Computed values

CrPtF6 [P-1, no. 2], ferromagnetic by HISS -> total magnetic moment per atom 0.2 μB per atom